{"compound": "Janus SnSSe", "space_group": "P3m1", "method": "MACE-MPA-0+D3(BJ) (machine-learned potential)", "energy relative to the Cc structure [meV/atom]": -94.19}
{"compound": "α-cristobalite SiO2", "space_group": "P41212", "method": "CHGNet 0.3.0 (machine-learned potential)", "energy relative to the Cc structure [meV/atom]": 1.17}
{"compound": "Au2GeS3", "space_group": "Imm2", "method": "PET-OMat-S (machine-learned potential)", "energy relative to the Cc structure [meV/atom]": 44.55}